{"formula": "rhombohedral Bi2Se3", "sg": "#166", "case": "nitrogen incorporated on the selenium sublattice, 6c site, 3-fold coordinated by bismuth, average site–Bi distance 2.85 Å", "xc": "r2SCAN+rVV10", "nitrogen Bader net charge at a total defect charge of -1 [e]": -1.35}
{"formula": "amorphous oxide of In and Zn in the atomic ratio 2:1", "case": "O atom (neighbours In at 2.10 Å (which has 5 O), In at 2.15 Å (3 O), In at 2.20 Å (6 O); 3.15 Å from the defect) at an O vacancy (charge 0; the missing O was bonded to 3 In; nearest metals In at 1.6 Å, In at 2.0 Å, In at 2.4 Å, Zn at 3.1 Å and In at 3.5 Å), 1 eV line broadening, absolute energy scale set by the measured peak of ZnO", "xc": "r2SCAN with a full core hole", "remark": "such values missed their lab check; a learned potential made the glass", "X-ray absorption onset E_onset at the O K edge (0.25 Mb criterion) [eV]": 530.90, "O K-edge XAS centroid (528–548 eV) [eV]": 537.99, "O K-edge XANES peak energy (peak 1 of 3) [eV]": 532.6, "energy of the 2nd of 3 peaks in the O K-edge XANES [eV]": 537.2, "O K-edge photoabsorption peak location (no. 3 of 3) [eV]": 542.4}
{"formula": "tetragonal SrTiO3", "sg": "#140", "case": "iridium incorporated on the titanium sublattice, charge +1, spin 1, about C1 symmetry, nucleus: Ir with 6 O at 1.88 to 1.98 Å, part of the defect and with the most spin", "xc": "DD-PBE0 on HSE06 geometries", "remark": "transition-metal guests' couplings missed their lab check; much of the isotropic part may be the PAW potential's error; the PAW potential made test molecules' isotropic parts too large; some of the distortion may be the host's own; the orbital term is left out, and may be large; the isotropic part lacks core polarization", "¹⁹³Ir isotropic hyperfine parameter a [MHz]": -74.2}
{"formula": "the gas-phase dissociation Mn(SiH3)(CO)5⁻ → Mn(CO)5⁻ + SiH3", "xc": "ωB97M-V//ωB97X-D3(BJ)", "remark": "not checked against measurements; far from the other functionals; the double hybrid and the other functionals disagree", "dissociation energy at 0 K [eV]": 1.05}
{"formula": "BPSG oxide with atomic ratios B/Si = 3/14 and P/Si = 2/14 (simulation cell Si28B6P4O75)", "case": "reaction B-O + H2S → B-SH + H-O of one molecule with one B-O bond, for cleavage of an individual 1.37 Å B–O bond chosen for a low-lying transition state, target B bearing 3 O, departing O shared by 1 B and 1 Si, bridging angle 127°", "xc": "r2SCAN on r2SCAN+rVV10 geometries", "remark": "barely checked against measurements; the glass is a bond-switching model; probably about 0.2 eV too low, to judge by coupled cluster on molecules", "ETS (vs. free gas + empty glass) [eV]": 1.37, "reaction barrier measured from the molecule's most stable state beside the bond [eV]": 1.20}
{"formula": "an extra H atom in amorphous W2C", "case": "in one cell, at the highest saddle of the easiest endless path, with nearby atoms W 1.75, W 1.84, W 2.12 Å away, without zero-point energy", "xc": "PBEsol on rescaled r2SCAN geometries", "remark": "not checked against measurements; for H in metallic glasses such barriers are mostly above the measured ones; a learned potential made the glass", "Ea,perm (per atom, vs. H2 gas) [eV]": 0.64, "diffusion activation energy ED [eV]": 0.85}
{"formula": "hydroxylated monoclinic ZrO2(-111), with 2.3 terminal OH, 2.3 bridging OH and 2.3 H2O per nm²", "case": "reaction O-H* + InMe3 → O-InMe2* + CH4 (first ligand exchange), 1.33 nm² cell", "xc": "HSE06-D3(BJ)//r2SCAN+rVV10", "remark": "not checked against measurements; other bonds change too", "energy of adsorption before reaction, with negative values for bound states [eV]": -1.17}
{"formula": "ZnSe", "case": "phosphorus incorporated on the selenium sublattice, q = -1, n_def = 1 × 10²⁰ cm⁻³, no scattering by free carriers", "xc": "PBEsol (partly with r2SCAN force constants) + T-matrix and Boltzmann transport", "remark": "the same calculation in r2SCAN missed its lab check on dopants that give free carriers; the defect's scattering is probably a little low", "κL (300 K, defect IFC perturbation only) [W/(m·K)]": 17.3}
{"formula": "Ge(111) with a single hydrogen atom chemisorbed on each first-layer germanium atom", "case": "etch step (*Ge)SiH(OH)2 + HCl(g) → *GeH + SiHCl(OH)2(g) (HCl breaking the last Si-Ge back bond), A_cell = 1.25 nm²", "xc": "transition-state theory on rev-vdW-DF2//r2SCAN+rVV10", "remark": "r2SCAN+rVV10 missed its lab check on barriers", "common logarithm of the rate in s⁻¹ per empty site for crossing the barrier from the gas at 1 Torr and 25 °C": -10.9, "common logarithm of the rate in s⁻¹ per empty site for crossing the barrier from the gas at 1 Torr and 250 °C": -5.4, "common logarithm of the rate in s⁻¹ per empty site for crossing the barrier from the gas at 1 Torr and 600 °C": -2.3, "log10 of the rate constant in s⁻¹ for reaction from the adsorbed state at 25 °C": -5.7, "log10 of the rate constant in s⁻¹ for reaction from the adsorbed state at 250 °C": 1.8, "log10 of the rate constant in s⁻¹ for reaction from the adsorbed state at 600 °C": 5.8}
{"formula": "amorphous In-Ga-Zn-O (In:Ga:Zn = 1:3:6)", "case": "Ga atom (bonded to 4 O; 3.34 Å from the defect) at an O vacancy (charge +2; the missing O was bonded to 1 In and 3 Zn; nearest metals Zn at 2.0 Å, Zn at 2.0 Å, In at 2.4 Å, Zn at 2.5 Å and Zn at 2.9 Å)", "xc": "HSE06 on r2SCAN geometries", "remark": "such values missed their lab check; a learned potential made the glass", "⁷¹Ga quadrupole coupling constant (C_Q) [MHz]": -16.9}
{"formula": "amorphous Al2O3 with 7.2 OH per nm²", "case": "intact adsorbed 2,2,6,6-tetramethyl-3,5-heptanedione (enol), coverage 0.45 per nm²", "xc": "r2SCAN on r2SCAN+rVV10 geometries", "remark": "one small patch, and a learned potential made the glass; the surface is metastable, as it has a lower form", "vacuum-level shift upon adsorption (vs. the adsorbate-free surface) [eV]": -0.58}
{"formula": "ZnO", "case": "ruthenium incorporated on the zinc sublattice, charge 0, spin 2, about Cs symmetry, nucleus: O with 4 Zn at 1.96 to 1.98 Å, 5.0 Å from the atom with the most spin, mean of 4 alike", "xc": "HSE06 hybrid DFT", "remark": "the sign means little, as η is near 1", "nuclear quadrupole coupling constant of ¹⁷O [MHz]": 0.29, "η_EFG": 0.94}
{"formula": "gaseous SiMe3(dmae)", "case": "name: (2-dimethylaminoethoxy)trimethylsilane", "xc": "G0W0@ωB97X-D3(BJ)//ωB97X-D3(BJ)", "IE of occupied level 1, numbered from the top with degenerate levels merged [eV]": 8.7, "IE of occupied level 2, numbered from the top with degenerate levels merged [eV]": 9.9, "IE of occupied level 3, numbered from the top with degenerate levels merged [eV]": 10.4, "IE of occupied level 4, numbered from the top with degenerate levels merged [eV]": 11.3, "IE of occupied level 5, numbered from the top with degenerate levels merged [eV]": 12.7, "IE of occupied level 6, numbered from the top with degenerate levels merged [eV]": 13.0}
{"formula": "the reaction AlBr3* → AlBr2* + Br* on Al-terminated D023-ZrAl3(110)", "xc": "rev-vdW-DF2", "remark": "this method puts whole depositions too far uphill", "ΔrE for separately adsorbed species [eV]": -0.12}
{"formula": "IrAl", "sg": "Pm-3m", "case": "Fe migration by the vacancy mechanism, on Ir's site, paired with a vacancy of Ir", "xc": "RPBE on r2SCAN geometries", "remark": "not checked against measurements; may not be converged with the cell's size", "vacancy–solute binding energy, positive for attraction [eV]": -0.07}
{"formula": "amorphous In-Ga-Zn oxide (In:Ga:Zn = 10:1:1)", "case": "O atom (of a hydroxyl; neighbours In at 2.25 Å (which has 6 O), In at 2.27 Å (6 O), In at 2.28 Å (6 O); H at 0.983 Å; 0.98 Å from the defect) at interstitial H (charge +1; as a hydroxyl; nearest metals In at 2.8 Å, In at 2.9 Å, In at 2.9 Å, In at 3.0 Å and In at 3.0 Å), 1 eV broadening, energy scale calibrated to ZnO's measured peak", "xc": "r2SCAN with a full core hole", "remark": "not checked against measurements; a learned potential made the glass; includes a lasting rearrangement of the glass", "absolute height of the 1st of 3 peaks in the oxygen K-edge absorption spectrum [Mb]": 0.84, "absolute height of the 2nd of 3 peaks in the oxygen K-edge absorption spectrum [Mb]": 1.17, "O K-edge XANES peak cross-section (peak 3 of 3) [Mb]": 0.52}
{"formula": "reaction Ti(cyclo[CCHCHCHCH])(CH3)2(Cp)* → Ti(CH3)2(Cp)* + cyclo[CCHCHCHCH]* on Si/Ti-terminated Ti5Si3(0001)", "xc": "optB88-vdW//rev-vdW-DF2", "remark": "the same calculation in rev-vdW-DF2 missed its lab check; the program warned about an electronic state; an adsorbate's ring lies on the surface, and has nearly left its metal", "activation energy from the adsorbed reactant [eV]": 1.23}
{"formula": "amorphous oxide of Ga and Zn in the atomic ratio 1:2", "case": "O atom (bonded to 2 Ga and 1 Zn; 2.85 Å from the defect) at an O vacancy (charge +2; the missing O was bonded to 1 Ga and 2 Zn; nearest metals Zn at 2.3 Å, Zn at 2.6 Å, Ga at 2.9 Å, Zn at 3.1 Å and Zn at 3.1 Å)", "xc": "LAK on r2SCAN geometries", "remark": "such values missed their lab check; a learned potential made the glass", "¹⁷O QCC (C_Q) [MHz]": 3.98}
{"formula": "amorphous oxide of In and Ga in the atomic ratio 1:1", "case": "Ga atom (bonded to 4 O; 3.64 Å from the defect) at an O vacancy holding one H (charge +1; as H on metal; the missing O was bonded to 1 In and 2 Ga; nearest metals Ga at 1.9 Å, In at 2.2 Å, Ga at 2.4 Å, Ga at 2.9 Å and Ga at 3.5 Å)", "xc": "r2SCAN meta-GGA", "remark": "not checked against measurements; a learned potential made the glass; without the cell's charged background, about 0.2 eV higher per unit of positive charge; with the core hole its sign may differ", "initial-state Ga 1s core-level shift (CLS) from the mean Ga binding energy in the defect-free film [eV]": -0.43, "initial-state ΔBE(Ga 1s) vs. the same atom without the defect [eV]": 0.06}
{"formula": "bare TiSi2 (001) substrate (C54 phase)", "case": "O atom (bonded to C; O-C 1.15 Å; one of 2 alike) of intact adsorbed Mo(CO)6, θ = 0.64 nm⁻²", "xc": "PBEsol ΔSCF on r2SCAN+rVV10 geometries", "remark": "not checked against measurements; the thin slab distorts; the surface is metastable, as it has a lower form; at best metastable, as a reacted form is lower; a charge-transfer final state, so the main line may lie higher", "core-level shift (CLS) of O 1s, after addition of the surface's pre-adsorption work function, with respect to O bound to C in the free hexacarbonylmolybdenum(0) molecule [eV]": -3.21}
{"formula": "quartz (SiO2)", "sg": "#154", "case": "arsenic incorporated on the silicon sublattice complexed with gallium incorporated on the silicon sublattice, charge +1, spin 1/2, about C1 symmetry, nucleus: O with 2 Si at 1.59 to 1.63 Å, 2.55 Å from the atom with the most spin", "xc": "HSE06 hybrid DFT", "remark": "HSE06, which gave the structure, may spread the hole too far", "Fermi contact hyperfine coupling a_iso of ¹⁷O [MHz]": -10.2, "¹⁷O dipolar hyperfine coupling T (A∥ = a_iso + 2T) [MHz]": -10.8, "nuclear quadrupole coupling constant of ¹⁷O [MHz]": -4.95, "η_EFG": 0.29, "net unpaired spin inside the atomic Voronoi polyhedron [electrons]": 0.057, "s-projected spin magnetization within the atom's PAW sphere [electrons]": 0.002}
{"formula": "Ru", "sg": "P63/mmc", "case": "randomly placed Ti atoms on Ru sites, 12.0 per 100 lattice sites", "xc": "DFT (PBEsol)", "ρ [g/cc]": 11.7, "ΔV/V0 vs. the defect-free crystal with equal site count (uncertainty ≥ 0.5 percentage points) [%]": 1.9}
{"formula": "aqueous-solution reaction H2O2 + Si(OH)3(Si(SiH3)3) ⇌ H2O + Si(OH)3(OSi(SiH3)3), read left to right", "case": "non-ionized species at 1 mol·L⁻¹ in pure water, solvent not modeled explicitly", "xc": "ωB97M-V/SMD//B3LYP-D4", "remark": "checked against only a few measurements", "G(products) − G(reactants) at 25 °C [kJ/mol]": -507.3, "reaction electronic energy [kJ/mol]": -523.3}
{"formula": "CoSi2", "sg": "#225", "case": "migration of the phosphorus interstitial, in its equilibrium configuration P kicks out a host Co atom and occupies its site", "xc": "r2SCAN meta-GGA", "remark": "not checked against measurements; reaching this path from the most stable site may cost more", "migration barrier for 3D diffusion without ZPE correction [eV]": 2.82, "migration energy for three-dimensional diffusion including zero-point energy [eV]": 2.82}